First-principles data

* Cd5ZnO6 (C2/m), (010) surface, 9.8 Å film: HSE06 hybrid DFT surface energy 1.22 J/m^2
* Ge2SSnTe2 (P3m1, #156): N12 calculated largest energy gap near the Fermi level 0.504 eV, calculated energy gap between occupied and unoccupied states 0.504 eV